HfVMoGa4 (I-4m2) / PET-OMAD-S (machine-learned potential) / ΔEf: -0.35 eV/atom
NbMo6Cr (Cmmm) / optB88-vdW / D(E) averaged from about 0.2 eV below to about 0.2 eV above EF: 0.676 states/eV per atom
MnFeNi4Ga2 (P4/mmm), +3% uniaxial strain along [001] / DFT-HSE06 (remark: doubtful: it relaxed to a cell whose proportions differ from the given one's by over 8%) / total magnetic moment per atom: 1.20 μ_B/atom
MoW3Rh8 (Cm), Imm2 order / DFT-r2SCAN / cell volume per atom: 14.2 Å^3/atom